With ωB97M-V/SMD//B3LYP-D4 with 12 explicit outer waters, we obtain for the aqueous half-reaction [Co(C3H4N2)(H2O)5]³⁺ + e⁻ ⇌ [Co(C3H4N2)(H2O)5]²⁺ (ligand, in any protonation state: imidazole) (remark: the method's mean absolute error on like measurements is 0.19 V; a ligand is largely a radical, so the oxidation state is only formal; a species may have a lower form) a standard reduction potential vs SHE of 2.10 V.

Calculations on a Na interstitial (Na_{i}) in Ge (q = +1, defect density 1×10²⁰ cm⁻³, RTA at 300 K, without phonon-carrier scattering) with HSE06 (partly with r2SCAN force constants) + T-matrix and Boltzmann transport (remark: the same calculation in r2SCAN missed its lab check on dopants that give free carriers) yield a phonon frequency (below which 50% of the heat is carried) of 1.2 THz and a phonon mean free path (below which 50% of the heat is carried) of 780 nm.

With r2SCAN+rVV10, we obtain for Mg-Zr co-doped wurtzite GaN with 25% Mg and 25% Zr on the cation sites (fully relaxed, single Ga24Mg12Zr12N48 SQS) a volume per cation site of 25.21 Å³, a c/a ratio of 1.544 and a mean internal parameter u of 0.3917.

With r2SCAN+rVV10 with HSE06 band edges, we obtain for F substituting for Sb (F_{Sb}) in GaSb (at the chemical-potential limit giving the lowest formation energy, Δμ(F) = -3.93 eV, Δμ(Sb) = -0.42 eV (elemental references)) (remark: an unsure finite-size correction; not checked against measurements) a formation energy with Fermi level at valence band top (charge 0) of 2.52 eV, a formation energy with Fermi level at valence band top (charge -2) of 3.38 eV, a formation energy with Fermi level at valence band top (charge -4) of 5.63 eV and a formation energy with Fermi level in mid gap of 2.50 eV.

Calculations on a Zn atom (neighbours O at 1.91, 1.93 and 2.03 Å; H at 1.60 Å; nearest metal Zn at 2.61 Å; 1.6 Å from the defect) at interstitial H (charge -1; as H on metal; nearest metals Zn at 1.6 Å, Zn at 1.6 Å, Zn at 2.6 Å, Zn at 2.8 Å and Zn at 3.5 Å) in amorphous Ga-Zn oxide (Ga:Zn = 1:2) with LAK on r2SCAN geometries (remark: such values missed their lab check; a learned potential made the glass; usually not the lowest form at this charge; includes a lasting rearrangement of the glass) yield a quadrupole coupling C_Q of ⁶⁷Zn of 26.1 MHz and a field-gradient asymmetry η of 0.30.

With dielectric-dependent range-separated hybrid r2SCAN, we obtain for an adatom of Na on free-standing monolayer h-BN (remark: such values missed their lab check) a transition level above valence band (+1/0) of 4.04 eV and a transition level relative to the vacuum level (+1/0) of -3.81 eV.

With scalar-relativistic PBE0, we obtain for a pair of neutral Hg and Tl atoms in vacuum (b = 0 trajectory on the lowest electronic state found, as a function of relative translational energy) (remark: not checked against measurements) a distance of closest approach (at 300 eV) of 1.070 Å, a distance of closest approach (at 1000 eV) of 0.809 Å and a distance of closest approach (at 3000 eV) of 0.605 Å.

With RPBE on rescaled r2SCAN geometries, we obtain for a self-supporting film (orientation (111), thickness 1.23 nm) of CoSi2 (Fm-3m, cubic) (12-atomic-layer slab, both surfaces Si-terminated, unrelaxed spacing of 0.77 Å to the subsurface Co layer, ordered H adlayer (8.2 atoms/nm²) on the top surface, T = 300 K, transport along [10-1]) (remark: not checked against measurements) a ballistic conductance per width (Fermi level shifted by -0.2 eV) of 11.3 G₀/nm, a ballistic conductance per width (Fermi level shifted by -0.1 eV) of 11.5 G₀/nm, a ballistic conductance per width (Fermi level shifted by +0.1 eV) of 9.89 G₀/nm and a ballistic conductance per width (Fermi level shifted by +0.2 eV) of 9.26 G₀/nm.